Simulation summary

formula, space group, functional, remark, energy of mixing from Cd3ZnTe4 and Hg3ZnTe4 in the Pm structure [meV/atom]
CdHg2ZnTe4, "Pm, No. 6", AM05, doubtful: it includes the strain energy of another functional's geometry, 2.007